Simulation summary

At the DFT (PBE) level, NpB2 [P6/mmm] shows a net magnetic moment μ of 0.00 μ_B/atom. When it is measured, the saturation moment per atom is 0.1 μB (AlB2 type, approximate, magnetization).